## Mg31MnO32 (Pm-3m)
r2SCAN0 results
remark: the magnetic order is undecided
net magnetization: 0.08 Bohr magnetons per atom

## beta-Tl3VO4 (Imm2)
HSE06 results
net magnetization: 0.00 Bohr magnetons per atom

## CaB6O10 (P21/c)
r²SCAN results
net magnetization: 0.00 Bohr magnetons per atom

## orthorhombic LaYO3 (Pnma)
r²SCAN results
net magnetization: 0.00 Bohr magnetons per atom

## RbCrF4 (P4/mbm)
r2SCAN+U results
net magnetization: 0.00 Bohr magnetons per atom

## BaV10O15 (Cmce)
r2SCAN+U results
remark: the magnetic order is undecided
net magnetization: 0.00 Bohr magnetons per atom

## MgZr4N5 (I4/m)
LDA results
net magnetization: 0.00 Bohr magnetons per atom

## In12(PClF5)(PF6)11 (Cm)
r²SCAN results
net magnetization: 0.00 Bohr magnetons per atom

## Ag2CdZn (P4/mmm)
r2SCAN+rVV10 results
net magnetization: 0.00 Bohr magnetons per atom

## Zn8PbGe3Si4P16 (I-4)
r2SCANh results
net magnetization: 0.00 Bohr magnetons per atom

## Tl2ZrGe3O9 (P63/m)
HSE06 results
net magnetization: 0.00 Bohr magnetons per atom

## Ge4Se9 (Pca21)
r2SCAN+rVV10 results
net magnetization: 0.00 Bohr magnetons per atom

## TaSiAs (P4/nmm)
r²SCAN results
net magnetization: 0.00 Bohr magnetons per atom

## TiRh4CdIn2 (I4/mmm)
r²SCAN results
net magnetization: 0.00 Bohr magnetons per atom

## YSc2AsTe3 (P2_1/m)
r2SCAN+rVV10 results
net magnetization: 0.00 Bohr magnetons per atom

## YNiAl (P-62m)
r²SCAN results
net magnetization: 0.00 Bohr magnetons per atom